hydroxylated (101) surface of α-cristobalite SiO2, 4.9 OH nm⁻², all single silanols, reaction O-Mn(iPr-amd)* + H2O → O-Mn(OH)* + HiPr-amd (co-reactant's ligand exchange; following O-H* + Mn(iPr-amd)2 → O-Mn(iPr-amd)* + HiPr-amd; the grafted Mn is bonded to one O and one OH of the surface; iPr-amd = N,N'-diisopropylacetamidinato), slab model with a 1.63 nm² lateral cell by transition-state theory on ωB97M-V//r2SCAN+rVV10 (remark: r2SCAN+rVV10 missed its lab check on barriers; a higher saddle may lie on the way; a lower path may exist; the products lie above the transition state; the saddle may be that of another motion) => log10 of the rate in s⁻¹ per unoccupied site for gas-phase reactant at 1 Torr crossing the barrier at 200 °C 4.8, log10 of the rate in s⁻¹ per unoccupied site for gas-phase reactant at 1 Torr crossing the barrier at 300 °C 4.6, log10 of the rate in s⁻¹ per unoccupied site for gas-phase reactant at 1 Torr crossing the barrier at 400 °C 4.4, log k (base 10, s⁻¹) referenced to the adsorbed state, T = 100 °C 7.3, log k (base 10, s⁻¹) referenced to the adsorbed state, T = 200 °C 8.9, log k (base 10, s⁻¹) referenced to the adsorbed state, T = 300 °C 9.9
amorphous ZrF4, ligand transfer F* + TiCl4 → Cl* + TiFCl3, which hands Cl to a top Zr atom (originally bonded to 6 F), 1.39 nm² cell by transition-state theory on ωB97M-V//r2SCAN+rVV10 (remark: r2SCAN+rVV10 missed its lab check on barriers; a higher saddle may lie on the way; one site of one small amorphous model; the products lie above the transition state) => base-10 logarithm of the forward rate per unoccupied site in s⁻¹, from the gas at 1 Torr, 350 °C 4.1